Computed values

Crystal & System & Theory & Remark & Result \\
\hline
3-atom Rh cluster on chlorinated monoclinic HfO2(-111), with 2.3 terminal Cl and 6.9 bridging Cl per nm² & lowest-energy motif found, surface reactions not excluded & r2SCAN+rVV10 & this method missed its lab check; an atom lies within the surface; it reacts with the surface, and a lower structure may well be missing & energy per atom relative to the bulk metal 1.64 eV; binding energy per atom against free atoms (positive if bound) 4.15 eV \\
Mo(110) with 0.9 Br per nm² on its terrace & etch step *MoBr2 + *Br → MoBr3(g) (the Mo is an adatom, and takes Br from the terrace), 1.12 nm² cell & rev-vdW-DF2//r2SCAN+rVV10 & not checked against measurements; other bonds change too & reaction energy (to the adsorbed products, before desorption) 0.55 eV \\
[Mn(H$_{2}$O)$_{6}$]²⁺(aq) + NH$_{3}$(aq) ⇌ [Mn(NH$_{3}$)(H$_{2}$O)$_{5}$]²⁺(aq) + H$_{2}$O & - & r2SCAN-D4/SMD//B3LYP-D4 with 12 explicit outer waters & the same calculation in ωB97M-V/SMD missed its lab check; the method's mean absolute error on like measurements is 1.9 log units & log10 of the binding constant at 25 °C 3.3 \\
Cl_Sc substitution at the CSL Σ3 (112)[1-10] symmetric tilt boundary in Al$_{3}$Sc with the L1_2 structure & Γ = 1/1.64 atoms/nm² & r2SCAN & not checked against measurements; the host has moments that may be an artifact; the cut leaves faces that lie above the crystal's plain ones & Rice-Wang change in the work of separation per solute atom (negative if embrittling) (solute at its most stable site on either fracture surface) -2.73 eV; change in the work of separation per area (solute at its most stable site on either fracture surface) -0.27 J/m²; free-surface segregation energy from a substitutional site in bulk Al3Sc (negative if bound) (solute at its most stable site on either fracture surface) -4.72 eV \\